Calculated properties

Compound	Symmetry	Theory	Result
Al$_{2}$Cu$_{4}$La	I4/mmm, tetragonal	r²SCAN	density 6.76 g/cc; crystal binding energy relative to isolated atoms 4.13 eV atom⁻¹; DOS at the Fermi level 0.40 per eV per atom
FeCu$_{2}$F$_{9}$	P$\bar{3}$m1, trigonal	r2SCAN+U	maximum local magnetic moment 3.95 μB; saturation magnetic polarisation J$_{s}$ 0.00 T; lowest energy among non-FM spin configurations, referenced to FM -159 meV per magnetic atom